DFT results

* diamond-cubic Ge in Fd3̄m, Bᵢ, charge -1, no free-carrier scattering, 1e20 defects/cm³: HSE06 (partly with r2SCAN force constants) + T-matrix and Boltzmann transport (remark: the same calculation in r2SCAN missed its lab check on dopants that give free carriers; rough, as its electronic state depends on the k-points) lattice thermal conductivity (LTC) at T = 200 K 41.9 W m-1 K-1, lattice thermal conductivity (LTC) at T = 400 K 25.5 W m-1 K-1, lattice thermal conductivity (LTC) at T = 600 K 18.8 W m-1 K-1